Cu2GaAlO4 (space group P-3m1) (-1% biaxial strain in the (0001) plane) was studied in MACE-MPA-0+D3(BJ) (machine-learned potential), where its elastic strain energy equals 2.013 meV/atom and its mean in-plane stress (negative in compression) equals -3.123 GPa.